First-principles data

compound & symmetry & case & theory & remark & result & experimental value \\
\hline
PbSnS$_{2}$ (lead tin sulfide) & P2$_{1}$/m & freestanding sheet, 2-layer stack & DFT-LDA & - & electron affinity (EA) 3.25 eV & - \\
Ge4SSe2Te & R3m & As substituting for Se (site 1 of 2), 1 in 8 & DFT (PBE) & - & ΔE$_{sub}$ 0.82 eV & - \\
Li$_{4}$ICl$_{3}$ & Pm$\bar{3}$m & - & DFT (PBE) & - & theoretical density 2.708 g/cm³; mean distance to the closest neighbouring atom 2.715 Å; cell parameter a 5.429 Å; average distance from Cl to its 6 nearest neighbors 2.715 Å; average distance from I to its 6 nearest neighbors 2.715 Å & - \\
magnesium metasilicate (100) surface & C2/m & 20.7 Å thick film & DFT-LDA & doubtful: it includes the strain energy of another functional's geometry & E$_{surf}$ 1.66 J/m^2 & - \\
Fe$_{3}$Ge (iron germanide) & Pm$\bar{3}$m & (111)-oriented surface, 4.2 Å thick film & DFT (PBE) & - & work function 4.66 eV & - \\
W-Mo-Ru compound WMoRu$_{6}$ & P$\bar{6}$m2 & neutral molybdenum antisite on the ruthenium site (site 2 of 2), 24-atom host supercell & DFT (PBEsol) & - & DOS near E$_{F}$ (about ±0.4 eV) 0.918 states/eV per atom & - \\
silica (110) surface & C222$_{1}$ & 12.9 Å thick film & HSE06@PBE & - & ionisation energy 8.12 eV & SiO2 (amorphous): ionisation energy 9.4 eV \\
CsTlI2Br & P4/mmm, no. 123 & - & MACE-MPA-0 (machine-learned potential) & - & average volume per atom 47.3 A^3/atom & - \\
ZnGeN2 & P3m1 & O substituting for N (next to 1 Ge and 3 Zn), 1 in 18 & DFT (PBEsol) & - & computed energy of the lowest unoccupied state relative to the highest occupied state 0.000 eV & - \\
InGaSb$_{2}$ (indium gallium antimonide) & Cm & (010)-oriented surface, 5.7 Å thick film & r²SCAN+D3(BJ)-ATM & - & work function 4.36 eV & - \\
TaNbCN & P3m1 & neutral carbon antisite on the nitrogen site, 36-site supercell, all Δμ = 0 relative to the elemental phases & PET-OMat-S (machine-learned potential) & - & formation energy E$_{f}$ 0.93 eV & - \\
PbHfNP & R3m & freestanding sheet, 3-layer stack & PBE+D3(BJ) & - & mean distance to the closest neighbouring atom 2.436 Å; thickness d from the bottommost to the topmost atom 19.03 Å; average spacing between neighboring layers 7.266 Å & - \\
2H-CdI2 & P-3m1 & sheet, 1 layer & PBE+D3(BJ) & - & ionisation energy 6.27 eV & - \\
Au$_{3}$In$_{2}$Sb (gold indium antimonide) & C2/m & (010)-oriented surface, 10.5 Å thick film & MACE-MPA-0 (machine-learned potential) & - & E$_{surf}$ 0.25 J/m^2 & - \\
titanium monosilicide & Cmmm & zirconium at the titanium position, substituted fraction x = 1/16 & DFT (r2SCAN) & - & ΔE$_{sub}$ 0.15 eV & - \\
rutile titanium dioxide (001) surface & P4$_{2}$/mnm & 8.9 Å thick film & DFT (PBE) & - & mean distance to the closest neighbouring atom 1.808 Å; distance between the top and bottom atomic planes of the slab 7.687 Å; shortest interatomic distance d$_{min}$ 1.780 Å & - \\
ScVAs$_{2}$Br$_{2}$ & Pm & freestanding sheet, thickness 1 layer & PET-OMat-S (machine-learned potential) & doubtful: it includes the strain energy of another functional's geometry & heat of formation -0.72 eV/atom & - \\
Al$_{4}$GeO$_{8}$ & C2/m & neutral aluminum vacancy defect (4-fold site), 26-atom host supercell & DFT (PBEsol) & - & mean radial displacement of the defect's first coordination shell (positive outward) 0.155 Å; greatest distance moved by any host atom 0.245 Å & - \\
Pd4S & P-421c & (001) surface, 8.3 Å film & PET-MAD-S 1.6 (machine-learned potential) & - & E$_{surf}$ 1.41 J/m^2 & - \\
indium monotelluride & R3m & freestanding sheet, 2-layer stack & PBE+D3(BJ) & - & cleavage energy 0.31 J/m^2 & - \\
Hg$_{4}$Te$_{3}$Se & P$\bar{4}$3m & - & DFT (PBEsol) & - & average volume per atom 33.2 A^3/atom & - \\
MoSeTe & Pm & sheet, 1 layer & PBE+D3(BJ) & - & electron affinity (EA) 3.65 eV & - \\
HfZr$_{2}$CN$_{2}$ (10$\bar{1}$0) surface & P$\bar{3}$m1 & 11.2 Å thick film & PET-MAD-S 1.6 (machine-learned potential) & - & E$_{surf}$ 2.90 J/m^2 & - \\
WSiC$_{2}$ (11$\bar{2}$0) surface & P3m1 & 7.7 Å thick film & DFT (PBEsol) & - & mean distance to the closest neighbouring atom 1.888 Å; distance between the top and bottom atomic planes of the slab 6.353 Å; shortest interatomic distance d$_{min}$ 1.807 Å & - \\